DFT results

Compound; Symmetry; Case; Functional; Remark; Electron effective mass [m_0]; measured
rhombohedral nickelous oxide; No. 166; +1.5% [1-100] uniaxial strain, lateral dimensions fixed; DFT-HSE06; doubtful; 0.97; -
cubic perovskite sodium metaniobate; -; under 4 GPa; r2SCAN+D3(BJ); doubtful; 0.41; -
CS2; Pbcn; -; r2SCAN+D3(BJ); doubtful; 1.36; -
rhombohedral Sc3AlO6; No. 146; -; SCAN; doubtful; 2.38; -
cubic double perovskite Sr2WCdO6; -; -; DFT-HSE06; -; 2.00; -
orthorhombic CGSe; No. 72; -; mTASK; -; 0.47; -
orthorhombic Sc2AsSbO8; No. 65; -; mTASK; -; 0.38; -
trigonal carborundum; No. 156; [11-20], [0001] shear strain component = +1.5%; MVS; -; 0.35; unstrained SiC (α, P63mc): electron mass 0.6 m_e (averaged effective mass)
hexagonal germanium(II) iodide; No. 186; in the unit cell of GeAt2; DFT-HSE06; -; 0.31; -
cubic LiZrIrSi; No. 216; -; DFT-HSE06; -; 0.44; -
rhombohedral Zn2LaBiO6; No. 148; -; N12; -; 0.52; -
monoclinic SnSi3O8; No. 5; +4.5% isotropic strain within the (001) plane; DFT-r2SCAN; -; 0.78; -
tetragonal carbon diselenide; No. 136; under 3 GPa; r2SCAN+D4; -; 0.65; -
1:2 ordered perovskite barium magnesium tantalum oxide; -; under 3 GPa; DFT-PBEsol; -; 0.66; -
monoclinic indium(II) selenide; No. 12; -0.5% isotropic strain within the (100) plane; rVV10; doubtful: it relaxed to a cell whose proportions differ from the given one's by over 8%; 0.21; unstrained InSe (phase not stated): electron mass 0.143 m_e
Ag2TlNbO4; I-42m; -; DFT-r2SCAN; doubtful: it relaxed to a cell whose proportions differ from the given one's by over 8%; 0.66; -